crystal & symmetry & case & functional & remark & result \\
\hline
BaAg2SiSe2S2 & C2 & - & r²SCAN+rVV10 & - & root-mean-square displacement of silicon atoms along a at 298 K 0.098 Å; b-axis RMS displacement of Si at 298 K 0.098 Å; rms displacement of Si along c at 298 K 0.094 Å; root-mean-square displacement of selenium atoms along a at 298 K 0.114 Å; b-axis RMS displacement of Se at 298 K 0.110 Å; rms displacement of Se along c at 298 K 0.105 Å \\
Ba2GaNbO6 & Fm-3m & Nb on Ga's site & r²SCAN with HSE06 band edges & further charges may be stable & charge-state transition level (2+/1+) referenced to the VBM 3.87 eV; charge-state transition level (2+/1+) under the CBM 0.94 eV; charge-state transition level (1+/0) referenced to the VBM 3.96 eV; charge-state transition level (1+/0) under the CBM 0.85 eV; charge-state transition level (0/1-) referenced to the VBM 4.00 eV; charge-state transition level (0/1-) under the CBM 0.81 eV \\
Mg$_{3}$WO$_{6}$ & R-3 & samarium substituting for magnesium, under the most favorable growth conditions for the defect & r²SCAN with HSE06 band edges & further charges may be stable & E_form (E_F at midgap) -0.16 eV \\
Ca3IrN3 & Cmcm & - & r2SCAN meta-GGA & - & electric field gradient (EFG) V_zz at iridium nuclei 23.8 ×10²¹ V/m²; asymmetry parameter of the electric field gradient at Ir 0.09; magnitude of the Ir quadrupole coupling constant 469 MHz; highest NQR transition frequency for Ir 235 MHz \\